Computed values

Calculations on the noncentrosymmetric orthorhombic Pca2₁ polymorph of Hf₀.₅Zr₀.₅O₂ ((011) film, equibiaxial strain -2%, one SQS realization, cell contents Hf₁₆Zr₁₆O₆₄) with r²SCAN+rVV10 yield an effective number of nearest neighbors of Hf of 6.8, an average bond length of Hf of 2.120 Å, an effective number of nearest neighbors of Zr of 6.8, an average bond length of Zr of 2.133 Å, an effective number of nearest neighbors of O of 3.4 and an average bond length of O of 2.125 Å. Calculations on Pbcn-phase HfO₂ (-1% biaxial strain relative to the polar phase's (001) plane, lowest-energy orientation for this phase) with r²SCAN+rVV10 yield an effective number of nearest neighbors of Hf of 5.8, an average bond length of Hf of 2.083 Å, an effective number of nearest neighbors of O of 2.9 and an average bond length of O of 2.083 Å.